## B2H6/Si(100) adsorption system, bare p(2×2) substrate with buckled dimers, coverage 0.85 per nm², reacted: 1 of its B on 1 Si, 1 of its H on 1 Si, rearranged, and in the adsorbate 1 B-H bond opened
HSE06-D3//r2SCAN+rVV10 results
remark: the same calculation in r2SCAN+rVV10 missed its lab check; other products may be lower
adsorption energy with surface reaction, referenced to the gas-phase molecule (exothermic negative): -1.32 eV

## H-passivated GaN(0001) (2×2) surface with N adatoms, reaction AlCH3(g) → AlCH3* (adsorption of a growth species), 1.05 nm² simulation cell
ωB97M-V//r2SCAN+rVV10 results
remark: not checked against measurements; a bond of the slab itself opens; includes a rearrangement of the surface
adsorption energy E_ads (negative if bound): -3.18 eV

## α-AlF3(01-12), 5c site, reaction Al* + 3 F* + 2 HBr(g) → Al vacancy + AlFBr2(g) + 2 HF(g) at a top Al atom (originally bonded to 5 F), in-plane supercell area: 1.92 nm2
rev-vdW-DF2//r2SCAN+rVV10 results
remark: r2SCAN+rVV10 missed its lab check on which materials etch
overall reaction energy per atom removed: 5.25 eV

## hydroxylated m-ZrO2(-111) with 4.5 × 10¹⁴ bridging OH/cm², reaction MoCl5 → MoCl4* + Cl* at a full inhibitor layer of bis(dimethylamino)dimethylsilane (bound by SiMe2(NMe2)2 + H* → SiC4H12N* + C2H7N; 2.3 per nm²), cell footprint 1.33 nm², gas pressure set to 10 Pa
transition-state theory on rev-vdW-DF2//r2SCAN+rVV10 results
remark: not checked against measurements; from a constrained structure, not a true saddle; the reference layer relaxed to a lower form; with estimated vibrations
log10 of the rate constant from the adsorbed state in s⁻¹ at 400 °C: -17.1